Computed values

Task: estimate the HSE06 result for the LaAsTe(001) surface [No. 62] (LaTe-terminated, with As beneath, from the bulk band edges).
Answer: VBM depth below vacuum 4.1 eV